First-principles data

We ran HSE06, with r²SCAN's spin-orbit correction on PbMg2O4 in Pmma (light: lamp, lifetime: 1, gap: HSE06, bands: semilocal) and found that its calculated absorber band gap in the cell is 1.75 eV.